Q: What does mBEEF give for V3MoGe8 (#71) (remark: doubtful: it includes the strain energy of another functional's geometry)?
A: The E_mix (ref. MoGe2 and VGe2, both I4/mmm) is -3.755 meV atom⁻¹.

Q: What does PET-OMAD-S (machine-learned potential) give for VMoGe4 (Cmmm)?
A: The E_mix (ref. MoGe2 and VGe2, both I4/mmm) is 2.055 meV atom⁻¹.